TiAl3-type VPt₃, Ir-for-vanadium substitution, Ir doping level: 20%
functional: r²SCAN
lattice constant a: 3.872 Å
lattice constant c: 7.896 Å
mean distance from the doped site to its 12 nearest neighbours: 2.770 Å
change in volume per atom: 0.453 %